{"compound": "zinc-blende gallium monoarsenide", "system": "substitutional P on the Ga site, q = +2", "method": "r2SCAN", "remark": "such values missed their lab check; one k-point can split like atoms by about 0.3 eV", "As 3d ΔBE (initial state, defective minus perfect crystal, 4-atom average at 2.4 Å from the defect center) [eV]": 1.25}
{"compound": "CuAu-I ordered InGaAs2", "space_group": "P-4m2", "system": "Ti on Ga's site, In and Ga in alternate (001) planes (the real alloy is mostly random), charge +1", "method": "r2SCAN", "remark": "such values missed their lab check; one k-point can split like atoms by about 0.3 eV", "As 3d ΔBE (initial state, defective minus perfect crystal, 4-atom average at 2.5 Å from the defect center) [eV]": 0.12}